Task: estimate the r²SCAN ΔSCF on r²SCAN+rVV10 geometries result for a Mo atom (in ClMoO2; bonded to 2 O and Cl, and to 2 Cu of the surface) of the adsorbed product of the step MoO2Cl2 → MoO2Cl* + Cl* on bare Cu(110) (coverage 0.93 per nm²) (remark: its lab check passed, but had no case like this; not fully relaxed in its magnetic state; its calibration, in a metal, may not carry over; the product may have lower forms; less sure for a transition metal in a compound).
Answer: core-level Mo 3d5/2 binding energy (from the Fermi level, calibrated to one measured line) 229.03 eV

Q: What does RPBE ΔSCF on r²SCAN+rVV10 geometries give for a surface Mo atom (bonded to 10 Mo, and to O of the adsorbate; 0.2 Å above the adsorbate-free surface's top heavy atom) beside intact adsorbed Hf(MeCp)2Me(OMe) on adsorbate-free Mo(110) (at a coverage of 0.65/nm²) (remark: its lab check passed, but had no case like this; partly dissociated, with a bond stretched by over 18%; at best metastable, as a reacted form is lower)?
A: The core-level Mo 3d5/2 binding energy (from the Fermi level, calibrated to one measured line) is 227.98 eV and the core-level Mo 3d5/2 binding-energy shift (relative to the substrate's own line) is 0.09 eV.

Q: What does r²SCAN ΔSCF give for a Mo atom (bonded to 2 O at 2.02 to 2.19 Å and 7 Mo at 2.55 to 3.16 Å; bonded to the added O; in the electrode's outer plane) at interstitial O (1.1 Å outside the electrode's outer plane) in a stack of amorphous Al2O3 between Mo(110) electrodes with 6.2 more O per nm² (remark: atoms' shifts narrowly missed their lab check; one small model of the interface; the stack has a lower, rebuilt form)?
A: The core-level Mo 3d5/2 binding energy (from the Fermi level, calibrated to one measured line) is 228.34 eV and the core-level Mo 3d binding-energy shift (relative to the mean line inside the electrode without the defect) is 0.27 eV.

Q: What does r²SCAN ΔSCF on r²SCAN+rVV10 geometries give for a Mo atom (in F4Mo; bonded to 4 F, and to Ta of the surface) of reacted MoF6 (split into F4Mo (on Ta) and 2 × F (on Ta)) on bare θ-TaN(0001), ending in Ta (coverage 1.12 per nm²) (remark: its lab check passed, but had no case like this; the surface is metastable, as it has a lower form; its calibration, in a metal, may not carry over; other products may be lower; less sure for a transition metal in a compound)?
A: The core-level Mo 3d5/2 binding energy (from the Fermi level, calibrated to one measured line) is 229.22 eV.

Task: estimate the r²SCAN ΔSCF on r²SCAN+rVV10 geometries result for a Mo atom (in a molecule with no bond to the surface; bonded to 4 N) of intact adsorbed Mo(NtBu)2(NMe2)2 on (101)-oriented α-cristobalite SiO2 with surface concentrations of 2.4 × 10¹⁴ OSi(CH3)3/cm² and 2.4 × 10¹⁴ OH/cm² (at a coverage of 0.61/nm²) (remark: its lab check passed, but had no case like this; one of several forms of this termination; its calibration, in a metal, may not carry over; less sure for a transition metal in a compound).
Answer: core-level Mo 3d5/2 binding energy (from the vacuum level of the adsorbate-free surface, calibrated to one measured line) 234.55 eV